Calculated properties

| crystal | symmetry | case | method | result |
|---|---|---|---|---|
| LiAlP2S6 | P-31c | - | HSE06+D3 | average volume per atom 18.5 A^3/atom |
| CoMoTe4 | R3m | spin-orbit: if heavy | Eliashberg theory (on r2SCAN's linear response, with PBEsol's spin-orbit correction) | superconducting transition temperature from isotropic Eliashberg theory 3.4 K; anisotropic Migdal–Eliashberg critical temperature Tc (r²SCAN, SOC-corrected where applicable) 3.3 K; λ 0.82; r2SCAN logarithmically averaged phonon energy ħω_log, with the spin-orbit coupling correction if any 8.2 meV; Sommerfeld coefficient γ (r2SCAN, SOC-corrected where applicable) 7.94 mJ/(mol K²); intrinsic London penetration depth from r²SCAN, with any correction for spin-orbit coupling 123 nm |
| Cs3AuSi4 | Pmmn | temperature: 300 | r2SCAN meta-GGA | c-axis lattice thermal conductivity at 300 K from the Boltzmann transport equation with r2SCAN 0.72 W m-1 K-1 |
| Nb6C5N | C2/m | - | r2SCAN meta-GGA | volumetric mass density 7.81 g/cc; formation energy with respect to competing phases 22 meV/atom; cohesive energy per atom 7.52 eV per atom; N(EF) 0.36 per eV per atom |
| CuBS2 | P-4m2 | - | r2SCAN meta-GGA | volumetric mass density 4.08 g/cc; formation energy with respect to competing phases 95 meV/atom; cohesive energy per atom 4.35 eV per atom |
| CsRb5BaSi8O20 | Pm | temperature: 300 | HSE06 hybrid DFT | lattice thermal cond. κ_latt ∥ c (T = 300 K, HSE06, Boltzmann eq.) 0.43 W m-1 K-1 |
| Ag3Zn5Al3 | P3m1 | - | r2SCAN, from the Fermi surface | average Drude plasma frequency 6.60 eV |
| AgCdInSiP2S2 | P-42_1m | - | r2SCAN meta-GGA | calculated band gap Eg 1.56 eV |
| Y2Ta3Ge4 | P2_1/c | - | r2SCAN meta-GGA | enthalpy of formation -0.71 eV per atom |
| TbScSe2 | R-3m | - | linear response in r2SCAN | λ 0.90 |
| RbGeTe2 | I-42m | - | r2SCAN+rVV10 | net magnetic moment μ 0.00 μB per atom |
| Tl2Te2O7 | Imma | - | r2SCAN meta-GGA | shear modulus G 61 GPa; elastic modulus 154 GPa |
| Cs6ZnTl6Ge6 | R-3m | - | r2SCAN meta-GGA | enthalpy of formation -0.17 eV per atom |
| Ta5Se8 | P63/mmc | - | r2SCAN+rVV10 | enthalpy of formation -0.91 eV per atom |
| ZnTcO3 | Pca2_1 | - | HSE06 hybrid DFT | calculated band gap Eg 2.53 eV |
| Pr2CuSn4 | Pnma | - | DFT (PBEsol) | volumetric mass density 7.83 g/cc; N(EF) 0.34 per eV per atom |
| Sc4O5F2 | I4cm | temperature: 300 | Boltzmann equation in r2SCAN | mean relative phonon linewidth at 300 K (r2SCAN) 12.5 % |
| Mg5ZnSb4 | P3m1 | temperature: 300, bands: hse06, carriers: electrons, doping: 19 | phonons at Γ and the response to a field (r2SCAN) | static dielectric constant used in AMSET 31.6; effective polar optical phonon energy ħω_po 23 meV |
| TiCu7 | Fm-3m | - | r2SCAN meta-GGA | enthalpy of formation 0.09 eV per atom |
| GaAl(BO3)2 | P2/c | - | r2SCAN meta-GGA | incompressibility 178 GPa |
| LiGaAs4 | F222 | - | HSE06 hybrid DFT | calculated band gap Eg 1.81 eV |
| MgHfZrN3 | Imm2 | - | r2SCAN, from the optical spectrum | Drude plasma frequency 5.16 eV |
| LaO(O2) | Cmcm | - | r2SCAN+rVV10 | net magnetic moment μ 0.00 μB per atom |
| NbRhGe | F-43m | temperature: 300, grain: 20 | r2SCAN+rVV10 | maximum directional lattice thermal conductivity at 300 K from the Boltzmann transport equation with r2SCAN 36.36 W m-1 K-1; κL (avg., isotopically pure, 300 K, r2SCAN-BTE) 39.53 W m-1 K-1; four-phonon contribution to the total scattering rate of heat-carrying phonons at 300 K (BTE, r2SCAN) 4.6 %; Λ50 at 300 K (phonon BTE, r2SCAN) 70.8 nm; κph,a (300 K, r2SCAN BTE) 36.36 W m-1 K-1; component of the lattice thermal conductivity tensor along b at 300 K (DFT-r2SCAN, BTE) 36.36 W m-1 K-1 |
| V6SiC3 | P2_1/m | - | r2SCAN, Reuss's bound at 300 K | r2SCAN-calculated K_Reuss at 300 K 234.1 GPa |
| Mg4B6O13 | I-43m | (110) surface | r2SCAN meta-GGA | ionization energy 7.42 eV |
| Sb8Te9 | P-3m1 | - | rev-vdW-DF2 | volumetric mass density 6.33 g/cc; formation energy with respect to competing phases 1 meV/atom; N(EF) 0.02 per eV per atom |
| Mg2InB2 | P63/mmc | - | r2SCAN meta-GGA | formation energy with respect to competing phases 29 meV/atom; N(EF) 0.20 per eV per atom |
| Li5Ti10VO20 | I-4 | - | r2SCAN meta-GGA | calculated band gap Eg 0.00 eV |
| CdSiSb2 | I-42d | - | HSE06 hybrid DFT | calculated band gap Eg 0.88 eV |
| Y4InN3 | P63/mmc | - | r2SCAN meta-GGA | electrical resistivity at 300 K 28.9 μΩ-cm |
| LiGaGe2N4 | I-42m | - | r2SCAN+rVV10 | enthalpy of formation -0.53 eV per atom |